We ran HSE06-D3(BJ)//r²SCAN+rVV10 with a CCSD(T) cluster correction on the etch step (*O)3Si(NH2) + HF(g) + H2O(g) → (*O)3SiF + H2O(g) + NH3(g) (HF replacing NH2, with H2O as the proton's relay) on hydroxylated α-cristobalite SiO2(101) (4.9 OH/nm², single silanols) (supercell cross-section 1.63 nm²) (remark: not checked against measurements; a proton is already shared or passed in the adsorbed state; other bonds change too) and found that its total adsorption energy of the two co-adsorbed reactants (negative for exothermic adsorption) is -1.40 eV.

When a surface F atom (bonded to Hf; 0.5 Å below the adsorbate-free surface's top heavy atom) beside reacted AlHMe2 (split into CH3Al (on F) and CH4 (with no bond to the surface)) on fluorinated monoclinic HfO2(-111) surface (18.3 F/nm²) (areal coverage of 0.76 per square nanometer) is calculated with PBEsol ΔSCF on r²SCAN+rVV10 geometries (remark: its lab check passed, but had no case like this; the surface is metastable, as it has a lower form; other products may be lower), the EB(F 1s) (adsorbate-free surface E_vac = 0, calibrated to one experimental line) is 691.15 eV.